compound	space group	system	method	result
Al2In2As3Sb	Amm2	-	MACE-MPA-0 (machine-learned potential)	mean atomic volume 27.8 Å3/atom
cesium rubidium hydride (CsRbH2)	P4/mmm	-	DFT-PBEsol	mean clamped-ion dielectric constant 3.130; static refractive index n(0) averaged over directions 1.769
SnSiO4	Cmmm	-	DFT-PBE	theoretical widest gap in the density of states around EF 2.151 eV; theoretical ε(lowest unoccupied) − ε(highest occupied) 2.151 eV
Hf3TiO8	I-42m	neutral H interstitial, 24-atom cell, from the pure elements	DFT-PBEsol	energy of formation 1.94 eV